Computed values

formula; system; functional; remark; band velocity relative to the undoped band's (corrected for the array's band folding, at the Fermi surface); spectral weight kept by the unfolded band (at the Fermi surface) [%]; share of the band on Cd (at the Fermi surface) [%]; share of the band on the replaced atom before doping (at the Fermi surface) [%]
Cd-doped InP (F-43m, 3.1×10²⁰ cm⁻³, 1.56% of In sites substituted); periodic array of neutral dopants, at the undoped r2SCAN+rVV10 lattice, no spin-orbit coupling; LAK on r²SCAN geometries; not checked against measurements; 0.95; 90; 2.3; 0.4